DFT results

Q: What does vdW-DF-C09 give for Au$_3$SiY$_2$ (Pmm2) (remark: doubtful: it includes the strain energy of another functional's geometry)?
A: The E$_f$ is -0.81 eV per atom.

Q: What does LDA give for AsCdP (R3m) (remark: doubtful: it includes the strain energy of another functional's geometry)?
A: The E$_f$ is 0.17 eV per atom.

Q: What does r2SCAN give for NbMoC2 (P-6)?
A: The E$_f$ is -0.22 eV per atom.

Task: estimate the r2SCAN result for LaNO$_2$Zr (Imma).
Answer: E$_f$ -3.06 eV per atom

Q: What does LDA give for Al$_5$Cu$_3$NiPt (Cm) (remark: doubtful: it includes the strain energy of another functional's geometry)?
A: The E$_f$ is -0.48 eV per atom.

Task: estimate the PBEsol result for AlCdPS (R3m).
Answer: E$_f$ -0.61 eV per atom

Q: What does PBEsol give for MgCd4S3Se2 (R3m)?
A: The E$_f$ is -0.72 eV per atom.

Task: estimate the RPA@r2SCAN result for GeIrMnTi (F$\bar{4}$3m).
Answer: E$_f$ -0.58 eV per atom

Q: What does r2SCAN+D3(BJ) give for ordered Ga$_{0.625}$Al$_{0.375}$Te$_{0.375}$Se$_{0.625}$ (P3m1)?
A: The E$_f$ is -0.59 eV per atom.

Task: estimate the OFR2 result for Al$_3$As$_2$P (P$\bar{3}$m1).
Answer: E$_f$ -0.29 eV per atom

Task: estimate the optB88-vdW result for In3GaAs2Sb2 (Pmm2) (remark: doubtful: it includes the strain energy of another functional's geometry).
Answer: E$_f$ -0.15 eV per atom

Q: What does PBEsol give for CGeLaZn$_2$ (Cmcm)?
A: The E$_f$ is -0.10 eV per atom.

Q: What does MACE-MPA-0 (machine-learned potential) give for NaSbSe$_2$ (C2/c)?
A: The E$_f$ is -0.66 eV per atom.

Task: estimate the SCAN result for Ti4Mn3Fe (I4/mmm) (I4/mmm order with 50% unlike pairs) (remark: doubtful: it includes the strain energy of another functional's geometry).
Answer: E$_f$ -0.20 eV per atom

Q: What does rev-vdW-DF2 give for Al$_2$GaSe$_3$ (C2/m)?
A: The E$_f$ is -0.67 eV per atom.

Q: What does LDA give for IrMgSc$_2$ (P4/mmm)?
A: The E$_f$ is -0.57 eV per atom.

Task: estimate the rVV10 result for WSn2S4Se2 (C2/m).
Answer: E$_f$ -0.39 eV per atom

Task: estimate the BEEF-vdW result for Mg$_3$O$_8$Si$_2$Sn (C2/m) (remark: doubtful: it includes the strain energy of another functional's geometry).
Answer: E$_f$ -2.47 eV per atom

Q: What does r2SCAN give for Br$_6$CaCs$_2$Pb (Fm$\bar{3}$m)?
A: The E$_f$ is -1.97 eV per atom.

Q: What does r2SCAN+D3(BJ) give for ordered Sn$_{0.25}$Ge$_{0.75}$P (R$\bar{3}$m)?
A: The E$_f$ is 0.04 eV per atom.

Q: What does r2SCAN give for Sn5Ge10C (P3m1)?
A: The E$_f$ is 0.30 eV per atom.

Q: What does OFR2 give for P$_2$ScZr (P4/mmm)?
A: The E$_f$ is -1.55 eV per atom.

Q: What does MACE-MPA-0 (machine-learned potential) give for IrSiZr (P$\bar{6}$2m)?
A: The E$_f$ is -1.06 eV per atom.

Q: What does PET-OMat-S (machine-learned potential) give for Cd$_2$K$_2$SrTe$_4$ (C2/m)?
A: The E$_f$ is -0.97 eV per atom.